metal-insulator-metal stack (amorphous SiO₂, Mo(110) electrodes, O excess of 1.8 atoms/nm²), Mg on Si's site (3.2 Å into the amorphous SiO2 from the electrode's outer plane; nearest its centre are Mg at 0.0 Å, O at 1.8 Å and O at 2.0 Å) in a stack
functional: PBEsol on r2SCAN geometries
remark: atoms' shifts narrowly missed their lab check; one small model of the interface; the stack has a lower, rebuilt form; includes a wider rearrangement of the stack
defect-induced initial-state ΔEB(Mo 3d) for one atom at a distance of 3.2 Å from the defect center: 0.01 eV
defect-induced initial-state ΔEB(O 1s) for one atom at a distance of 3.3 Å from the defect center: -0.15 eV
defect-induced initial-state ΔEB(Si 2p) for one atom at a distance of 3.4 Å from the defect center: 0.10 eV
defect-induced initial-state O 1s binding-energy shift averaged over 2 atoms 3.6 Å from the defect center: 0.10 eV
defect-induced initial-state ΔEB(Mo 3d) for one atom at a distance of 3.6 Å from the defect center: 0.24 eV
defect-induced initial-state ΔEB(O 1s) for one atom at a distance of 3.7 Å from the defect center: 0.25 eV